Simulation summary

With LAK on r2SCAN geometries, we obtain for a Ga atom (bonded to 4 O; 3.84 Å from the defect) at interstitial H (charge -1; as a hydroxyl; nearest metals Zn at 2.5 Å, In at 2.7 Å, Ga at 2.9 Å, In at 3.0 Å and In at 3.0 Å) in amorphous InGaZnO4 (cooled at 270 K/ps) (remark: such values missed their lab check; a learned potential made the glass; it may ionize in a larger cell; metals trap two of the electrons, and in HSE06 such forms are almost never as stable as charge +1) a ⁷¹Ga quadrupolar coupling constant C_Q of 14.8 MHz.